Calculated properties

We ran HSE06-D3(BJ)//r2SCAN+rVV10 on the reaction O-H* + Mo(NtBu)2(NMe2)2 → O-Mo(NtBu)2(NMe2)* + HNMe2 (first ligand exchange) on hydroxylated (0001) surface of α-Al2O3 with a bridging OH density of 15.3 nm⁻² (A = 1.37 nm² per surface cell) (remark: not checked against measurements) and found that its adsorption energy before reaction (negative if bound) is -1.17 eV. We ran HSE06-D3(BJ)//r2SCAN+rVV10 on the etch step (*Si)3SiBr + HBr(g) → (*Si)2SiBr2 + *SiH (HBr breaking the Si-Si back bond) on Si(111) with a full layer of Br, one on each top Si atom (surface area of 1.15 nm² per cell) (remark: not checked against measurements) and found that its adsorption energy before reaction (negative if bound) is -0.22 eV and its ΔE_rxn (separated reactants → product) is 2.23 eV. We ran ωB97M-V//r2SCAN+rVV10 with a CCSD(T) cluster correction on the reaction O-Si(nPr)Cl2* + H2O → O-Si(nPr)Cl(OH)* + HCl (co-reactant's ligand exchange; following O-H* + Si(nPr)Cl3 → O-Si(nPr)Cl2* + HCl; the grafted Si is bonded to one O of the surface) on non-crystalline SiO2 with 4.1 surface OH per nm² (A = 1.45 nm² per surface cell) (remark: not checked against measurements; one patch of a glass that a learned potential made) and found that its adsorption energy before reaction (negative if bound) is -0.51 eV, its reaction energy ΔE, separated reactants → separated products is -0.20 eV, its reaction energy excluding product desorption (separated reactants to adsorbed products) is -0.37 eV and its energy needed to release the adsorbed product into the gas phase is 0.18 eV. When the reaction O-H* + SiMe3(NMe2) → O-SiMe3* + HNMe2 (first ligand exchange) on non-crystalline HfO2 with 6.7 surface OH per nm² (A = 1.19 nm² per surface cell) is calculated with ωB97M-V//r2SCAN+rVV10 (remark: not checked against measurements; one patch of a glass that a learned potential made), the adsorption energy before reaction (negative if bound) is -1.15 eV, the reaction energy ΔE, separated reactants → separated products is -0.82 eV, the overall reaction energy at the best site found, separated reactants to separated products is -1.03 eV, the reaction energy excluding product desorption (separated reactants to adsorbed products) is -1.53 eV and the energy needed to release the adsorbed product into the gas phase is 0.71 eV.